DFT results

ZrTi2Te6 [P-31m] by rev-vdW-DF2 => stiffness matrix element C33 49.04 GPa, stiffness matrix element C44 19.14 GPa, Poisson's ratio from the Hill-averaged bulk and shear moduli 0.235
LaCoGe2, (001) film, about 8 Å thick, with Cu for the outermost Co by DFT (PBEsol) => electron work function 3.88 eV
alpha-Li2IrO3 by r²SCAN+rVV10 => formation energy -1.59 eV per atom
(100)-oriented Fe3Al surface [I4/mmm, no. 139], slab thickness = 4.0 Å by PBEsol+SOC => total magnetic moment per atom 1.67 μB per atom
NaLiZnTe2 [P3m1, no. 156] by HSE06 hybrid DFT => calculated band gap Eg 1.77 eV
stannite Cu2ZnGeS4 [I-42m, no. 121], silver replacing zinc, 1 out of 5 by SG4 => calculated widest gap in the density of states around EF 0.566 eV, calculated occupied-unoccupied gap 0.000 eV [experiment: undoped Cu2ZnGeS4 (stannite, I-42m): band gap 2.25 eV (300 K, direct)]
Nb10Se3O [Amm2, no. 38] by r²SCAN+rVV10 => D(E) averaged from about 0.4 eV below to about 0.4 eV above EF 0.672 states/eV per atom
(100)-oriented RbCuCl3 surface [I4/mmm, no. 139], slab thickness = 6.8 Å by r²SCAN+SOC (remark: doubtful: it includes the strain energy of another functional's geometry) => specific surface energy 0.20 J/m^2
BaIrIn2 [R3m, no. 160] by r2SCAN meta-GGA => D(E) averaged from about 0.4 eV below to about 0.4 eV above EF 0.533 states/eV per atom
Cs2CaCd2O4 [C2/m, no. 12], selenium replacing oxygen (6-fold site), 1 out of 12 by HSE06 hybrid DFT => a 14.62 angstrom, unit-cell parameter b 3.845 angstrom, c-axis length 9.840 angstrom, avg. dopant–NN distance 2.498 angstrom, lattice volume change on a per-atom basis 8.605 %
Hg2ZnTe3 [I-4m2], (100) surface, 6.7 Å film by r2SCAN meta-GGA => specific surface energy 0.22 J/m^2
Ba2LiAg3In2Ge2 [Pmm2] by DFT (PBEsol) => reflectance R at λ = 589 nm 54.40 %, optical constant n at 589 nm 1.763, 589 nm extinction coefficient 2.798, optical constant n at 193 nm 0.946, 193 nm extinction coefficient 1.715
Ag3Al2GaS6 [P31m, no. 157] by DFT (PBEsol) => V/N 18.1 Å^3/atom
Mg2AgAlSe4 [I-42m, no. 121] by DFT (PBEsol) => low-frequency dielectric constant 8.1
Ba2PtInO6 [Fm-3m, no. 225], phosphorus replacing oxygen, 1 out of 24 by r2SCAN meta-GGA => substitutional energy 5.02 eV
RhPt, film with its surfaces parallel to the (10-11) planes, ≈9-Å-thick layer, film plane {533} in the underlying cubic frame, outermost Pt exchanged for Ag by mBEEF => D(E) averaged from about 0.2 eV below to about 0.2 eV above EF 1.403 states/eV per atom